Simulation summary

Compound; Space group; Case; Method; Work function φ [eV]
CoTi2Ge2; P4/mbm; (100) surface, 9.1 Å film; r²SCAN+rVV10; 4.08
Zr2Ga (11-20) surface; P63/mmc; 9.6 Å film; HSE12s; 4.03
NiSn2 (010) surface; Pnma; 4.0 Å film; DFT (r2SCAN); 4.55
Cs2TaBr2I4 (110) surface; C2/m; 6.4 Å film; DFT (r2SCAN); 3.72